First-principles data

A Mg atom (bonded to 3 C, and to 3 O of the surface) of intact adsorbed MgCp2 on bare monoclinic-phase HfO$_{2}$ (-111) substrate (adsorbed at an areal density of 0.76/nm²) was studied in HSE06 ΔSCF on r²SCAN+rVV10 geometries (remark: not checked against measurements; partly dissociated, with a bond stretched by over 18%), where its core-level Mg 2p3/2 binding-energy shift (relative to Mg bonded to 10 C in gaseous MgCp2) equals -1.15 eV.

Within CCSD(T)//ωB97X-D3(BJ), the gas-phase dissociative ionization e⁻ + BCl2(NHtBu) → BCl2 + NHtBu⁺ (rearranged) + 2 e⁻ (remark: not checked against measurements) is found to have a thermochemical threshold energy at 0 K of 10.61 eV.

Within DD-PBE0 on HSE06 geometries, Hf on Al's site next to Zr on Al's site in wurtzite AlN in P63mc (charge +1, spin 1/2, about C1 symmetry, nucleus: Al with 4 N at 1.88 to 1.90 Å, 5.43 Å from the atom with the most spin, mean of 2 alike) is found to have a quadrupole coupling eQVzz/h of ²⁷Al of 2.54 MHz and a net spin on the atom (in its Voronoi cell) of 0.004 electrons.

Within HSE06-D3(BJ)//r²SCAN+rVV10, the etch step (*Si)3SiH + Br(g) → (*Si)3Si• + HBr(g) (Br• taking H) on Si(111) with a single hydrogen atom chemisorbed on each first-layer silicon atom (lateral cell size: 1.15 nm²) (remark: its k-points omit Γ, so the gap may be too wide; the saddle may be that of another motion) is found to have a calculated gap of the thin slab with its surface states (at the transition state) of 1.16 eV.

Within r²SCAN+rVV10//rev-vdW-DF2, the reaction 1/2 [RhCl(CO)2]2(g) + 1/2 chd(g) → Rh(s) + 1/2 C6H6(g) + 2 CO(g) + HCl(g) (chd: 1,3-cyclohexadiene) (remark: this method missed its lab check, putting depositions too far uphill) is found to have a reaction free energy with each gas at 1 bar (200 °C) of -0.08 eV and a reaction free energy with each gas at 1 bar (300 °C) of -0.42 eV.

Vacancy-mediated migration of osmium in cubic niobium in Im-3m (substituting for Nb, as a complex with a vacant Nb site) was studied in DFT (r2SCAN) (remark: not checked against measurements), where its migration barrier (in all three dimensions) equals 2.13 eV, its top of the highest hop in which the guest moves (above the lowest guest-vacancy pair) equals 2.13 eV and its solute-vacancy binding energy (positive if they attract) equals 0.24 eV.

Within ωB97M(2) with measured sublimation enthalpies, deposition of solid W from gaseous WF$_{6}$ and CH$_{3}$CH(CH$_{3}$)OH by WF$_{6}$ + 3 CH$_{3}$CH(CH$_{3}$)OH → W + 3 CH$_{3}$C(CH$_{3}$)O + 6 HF, with all other species gaseous (remark: the same calculation in ωB97M-V missed its lab check) is found to have a reaction enthalpy at 298 K of 4.04 eV.

Within r²SCAN+rVV10 with HSE06 band edges + a hydrogenic model with r²SCAN's band mass, a scandium-for-lead substitution in galena (lead sulfide) (remark: spin-orbit coupling matters here, and is left out; less sure for a partly filled d or f shell; this method missed its lab check) is found to have a transition level above valence band (+1/0) of 0.80 eV and a transition level below conduction band (+1/0) of 0.00 eV.

Within r²SCAN+rVV10, the band of the S-H stretch of weakly hydrogen-bonded SH2 bonded to Zn (the higher in wavenumber of 2 such; one mode per cell) at the reacting site after the step S-H* + MoO2Cl2 → S-MoO2Cl* + HCl on ZnS(110) (B3 structure) with a partially dissociated H$_{2}$S layer (1:1 with surface Zn, one-third present as SH + H) (slab model with a cell area of 1.2 nm²) (remark: not checked against measurements; the product may have lower forms) is found to have an infrared intensity (per cell, field normal to the surface) of 3.8 km/mol.

Within optB86b-vdW on r²SCAN geometries, interstitial vanadium diffusion in hexagonal titanium diboride in P6/mmm (remark: not checked against measurements) is found to have a migration barrier (within the (001) plane) of 0.79 eV and a migration barrier (in all three dimensions) of 2.53 eV.

Within PBEsol on HSE06 geometries, a defect pair of a niobium-for-zirconium substitution and an interstitial hydrogen atom in monoclinic zirconia in P2$_{1}$/c (charge +1, spin 1/2, about C1 symmetry, nucleus: O with 1 Nb at 2.15 Å and 3 Zr at 2.17 to 2.28 Å, 2.15 Å from the atom with the most spin) is found to have an isotropic ¹⁷O hyperfine coupling a of -0.40 MHz, an axial ¹⁷O hyperfine coupling b (A∥ = a + 2b) of -3.06 MHz, a quadrupole coupling eQVzz/h of ¹⁷O of 1.08 MHz and a net spin on the atom (in its Voronoi cell) of 0.024 electrons.

tin-doped P6₃mc InN with 1.39% substitution on the indium sublattice (4.5×10²⁰ dopant atoms/cm³) (periodic neutral impurities, r2SCAN lattice of the undoped host) was studied in DFT (r2SCAN) (remark: not checked against measurements), where its mean linear lattice strain if the cell were freed equals 0.030 %, its lattice strain along c if the cell were freed equals 0.072 %, its lattice strain perpendicular to c if the cell were freed equals 0.009 % and its linear lattice strain per dopant density equals 0.67 Å³.

A Zn atom (bonded to 4 O; 3.93 Å from the defect) at an O vacancy holding one H (charge +1; as H on metal; the missing O was bonded to 2 In and 2 Zn; nearest metals Zn at 2.0 Å, In at 2.1 Å, Zn at 2.1 Å, In at 2.5 Å and Zn at 2.9 Å) in amorphous In-Zn-O with In:Zn = 1:2 was studied in DFT (r2SCAN) (remark: such values missed their lab check; a learned potential made the glass), where its quadrupole coupling C_Q of ⁶⁷Zn equals 31.1 MHz and its field-gradient asymmetry η equals 0.19.

Within PBEsol + Boltzmann transport, orthorhombic YCoGe$_{2}$ in Cmcm (remark: the same calculation in r2SCAN missed its lab check) is found to have a phonon-limited resistivity at 373 K (along a) of 23.1 μΩ cm, a phonon-limited resistivity at 373 K (along b) of 77.3 μΩ cm, a phonon-limited resistivity at 373 K (along c) of 18.3 μΩ cm and a phonon-limited resistivity at 373 K (averaged over directions) of 27.1 μΩ cm.

interstitial H inside the layer in free-standing monolayer 1T-HfSe2 was studied in dielectric-dependent range-separated hybrid r²SCAN (remark: a shallow level, mostly set by the cell's size; depends on the cell's size; the same atoms are lower as another defect; such values missed their lab check), where its transition level above valence band (0/-1) equals 0.53 eV, its transition level below conduction band (0/-1) equals 1.53 eV and its transition level relative to the vacuum level (0/-1) equals -5.96 eV.

An O atom (bonded to 2 Ga and 1 Zn; 2.05 Å from the defect) at interstitial H (charge +1; as a hydroxyl; nearest metals Zn at 2.6 Å, In at 2.6 Å, In at 2.7 Å, Zn at 2.9 Å and Ga at 3.2 Å) in InGaZnO$_{4}$ quenched into the amorphous state at 270 K ps⁻¹ was studied in DFT (r2SCAN) (remark: such values missed their lab check; a learned potential made the glass; includes a lasting rearrangement of the glass; the sign means little, as η is near 1), where its quadrupole coupling C_Q of ¹⁷O equals 4.22 MHz and its field-gradient asymmetry η equals 0.91.

initially bare rutile GeO2(110), after adsorbing 2.8 HCl per nm² (1.07 nm² cell) was studied in r²SCAN+rVV10 (remark: sensitive to the slab's thickness), where its shift of the vacuum level from the unmodified surface (against the potential deep in the slab) equals -0.25 eV.

Within PBE0-D3(BJ)//ωB97X-D3(BJ), the gas-phase dissociative electron attachment e⁻ + Sb(SiMe3)Cl2 → Sb(SiMe3)Cl + Cl⁻ (remark: not checked against measurements) is found to have a thermochemical threshold energy at 0 K of -0.16 eV.

Within hybrid DFT (HSE06), an O atom in an interstitial position near the boundary between monoclinic HfO$_{2}$(001) and amorphous SiO$_{2}$ (0.3 Å into the monoclinic HfO2 from interface 2, bonded to 2 Si at charge +2, bonded to 2 Si at charge -2) (remark: one site in one model; a metastable level; the defect moves or rebonds away from this site; this method missed its lab check) is found to have a transition level above valence band of amorphous SiO2 (-1/-2) of 2.76 eV and a transition level below conduction band of amorphous SiO2 (-1/-2) of 4.71 eV.

Within RPBE, boundary diffusion of F along the Σ13 (510)[001] symmetric tilt GB in body-centered cubic Mo (remark: the same calculation in r2SCAN missed its lab check) is found to have a migration barrier of the interstitial F (along [001]) of 0.54 eV and a migration barrier of the interstitial F (along [1-50]) of 2.75 eV.

Within DFT (r2SCAN), an interstitial germanium atom in tetragonal Ta$_{4}$N$_{5}$ in I4/m (remark: not checked against measurements) is found to have a solution energy (against bulk Ge) of 5.03 eV.

An O atom (bonded to 3 Ga; 3.00 Å from the defect) at an O vacancy holding two H (charge 0; as two H on metals; the missing O was bonded to 3 Ga; nearest metals Ga at 1.9 Å, Ga at 2.3 Å, Ga at 2.7 Å, Ga at 3.0 Å and Ga at 3.3 Å) in amorphous In-Ga-O with In:Ga = 1:2 was studied in DFT (r2SCAN) (remark: such values missed their lab check; a learned potential made the glass; includes a lasting rearrangement of the glass), where its quadrupole coupling C_Q of ¹⁷O equals 5.83 MHz and its field-gradient asymmetry η equals 0.70.

N on O's site next to Na on Zn's site in wurtzite ZnO in P63mc (in its lowest form at each charge) was studied in hybrid DFT (HSE06) (remark: not checked against measurements), where its lowest principal value of the elastic dipole (positive if it expands the crystal) (charge -1, Fermi level at the valence band top) equals 4.8 eV, its middle principal value of the elastic dipole (positive if it expands the crystal) (charge -1, Fermi level at the valence band top) equals 6.8 eV and its highest principal value of the elastic dipole (positive if it expands the crystal) (charge -1, Fermi level at the valence band top) equals 6.8 eV.

Within r²SCAN+rVV10, a shorted capacitor of polar (Pca21) Hf0.5Zr0.5O2 (001) on Ti-ended TiN(111) and under RuAl(110) (8 cation planes thick, ordered alloy, rock-salt TiN and CsCl-type RuAl strained to fit the film, abrupt single-domain model, polarization counted from cubic fluorite, polarized toward the top interface, planes counted from the interface that the polarization points away from) (remark: not checked against measurements) is found to have an out-of-plane polar cation-anion offset in cation plane 2 of 0.31 Å, an out-of-plane polar cation-anion offset in cation plane 3 of 0.32 Å, an out-of-plane polar cation-anion offset in cation plane 4 of 0.32 Å, an out-of-plane polar cation-anion offset in cation plane 5 of 0.33 Å, an out-of-plane polar cation-anion offset in cation plane 6 of 0.33 Å and an out-of-plane polar cation-anion offset in cation plane 7 of 0.34 Å.

Within r²SCAN with semicore states, an O atom (bonded to 2 In and 1 Ga at 1.94 to 2.09 Å) in amorphous In-Ga-O with In:Ga = 3:1 (quenched sample no. 7, free of defects) (remark: such values missed their lab check; a learned potential made the glass) is found to have a quadrupole coupling C_Q of ¹⁷O of 5.15 MHz.

A Ga atom (with a share of the trapped electrons; neighbours O at 1.85, 1.87 and 1.87 Å; nearest metal Zn at 2.48 Å; 1.28 Å from the defect) at an O vacancy (charge 0; the missing O was bonded to 2 Ga and 2 Zn; nearest metals Ga at 1.3 Å, Zn at 1.8 Å, Zn at 2.0 Å, Ga at 2.4 Å and Ga at 3.2 Å) in amorphous InGaZnO_x (In/Ga/Zn molar ratio 1/2/1) was studied in HSE06 on r²SCAN geometries (remark: such values missed their lab check; a learned potential made the glass; includes a lasting rearrangement of the glass), where its quadrupole coupling C_Q of ⁷¹Ga equals 14.4 MHz and its field-gradient asymmetry η equals 0.37.

Within PW6B95-D3(BJ)//ωB97X-D3(BJ), the vapor-phase conversion of W(CO)$_{5}$ into WH(GeH$_{3}$)(CO)$_{5}$ via GeH$_{4}$ oxidative addition (remark: the same calculation in ωB97M-V missed its lab check on transition metals' reaction enthalpies; a species has a lower, rearranged form) is found to have a reaction enthalpy at 298 K of -56.4 kJ/mol.

Within hybrid DFT (HSE06), an O vacancy with added SH near the a-SiO$_{2}$/a-InGaZnO$_{4}$ interface (1.3 angstroms inside the InGaZnO$_{4}$ (amorphous) from interface 1) (remark: one site in one model; a lower structure may be missing; the passivant doesn't stay bonded at the defect; includes a wider rearrangement of the stack; an unsure charge correction; not checked against measurements) is found to have a binding energy (positive if bound) relative to a free SH radical (Fermi level at the VBM of amorphous InGaZnO4) of 8.16 eV and a binding energy (positive if bound) relative to a free SH radical (Fermi level at mid-gap of amorphous InGaZnO4) of 3.75 eV.

Within RPBE on r²SCAN geometries, Mn migration by the interstitial mechanism in Nb4N3 in I4/mmm (remark: not checked against measurements; a lower path may be missing) is found to have a migration barrier (in all three dimensions) of 2.25 eV and a solution energy at the highest saddle (against bulk Mn) of 6.19 eV.

Within harmonic transition-state theory on RPBE//rev-vdW-DF2, the reaction Ru(Me-amd)2(CO)2* → Ru(CH3NC(CH3)NCH2)(Me-amd)(CO)2* + H* on Ru(10-15) precovered with 1.8 Me-amd per nm² (1.69 nm² cell, Me-amd: N,N'-dimethylacetamidinate) (remark: may be too fast, as any rise to the separated fragments isn't counted; the reactant is unbound in this method, so this means little) is found to have a log10 of the forward rate constant in s⁻¹ (200 °C) of 6.6, a log10 of the forward rate constant in s⁻¹ (300 °C) of 7.8 and a log10 of the forward rate constant in s⁻¹ (400 °C) of 8.6.

gaseous TiF4(OH2) (name: aquatetrafluorotitanium) was studied in CCSD(T)//ωB97X-D3(BJ) (remark: not checked against measurements; a large triples correction), where its anion vertical detachment energy (the anion is in loosely held pieces) equals 3.19 eV.

Within rev-vdW-DF2, SiH$_{2}$I adsorbed on a silicon-terminated NbSi$_{2}$(10-12) slab precovered with 16.3 fluorine atoms per nm² (periodic surface cell of 1.53 square nanometres) (remark: the surface itself rearranges; the layer rearranges into a higher form than its reference, and a lower one may exist; an adsorbed state may be short-lived; the layer has a lower arrangement that the search missed; may include a further rebuilding of the surface) is found to have a net Bader charge on the adsorbate of 0.17 e, a work function change on adsorption of -0.26 eV and a highest harmonic wavenumber of the adsorbate of 2158 cm-1.